orthorhombic Mn₂TiO₄ (space group Imma) | r2SCAN+U | rigidity modulus: 54 GPa | E: 146 GPa